According to DFT-HSE06, Sc5Ti3N8 (R-3m) has a compression modulus of 251 GPa. According to MEAM (force field), FePt4 (I4/m) has a compression modulus of 269 GPa. At the DFT-PBEsol level, CsCuO (No. 139) shows a compression modulus of 27 GPa. According to DFT-PBEsol, SrCuIn3 (I4mm) has a compression modulus of 54 GPa. At the PET-OMat-S (machine-learned potential) level, Ba₃SnCl₂ (No. 71) shows a compression modulus of 18 GPa. At the PET-OMat-S (machine-learned potential) level, TiV₆Mo₅ (No. 65) shows a compression modulus of 199 GPa. At the DFT-PBEsol level, AgCuGa2Se4 (Amm2) shows a compression modulus of 65 GPa. According to MACE-MPA-0 (machine-learned potential), AlGa₅PAs₂Sb₃ (No. 8) has a compression modulus of 55 GPa. According to SevenNet-l3i5 (machine-learned potential), LuTeH (No. 187) has a compression modulus of 90 GPa. At the PET-OMat-S (machine-learned potential) level, Sr2MgBiP (Cmc21) shows a compression modulus of 35 GPa. At the DFT-HSE06 level, TiMoCoAl (No. 216) (remark: doubtful) shows a compression modulus of 170 GPa. At the DFT-r2SCAN level, Al2In2AsSb3 (C2) shows a compression modulus of 53 GPa.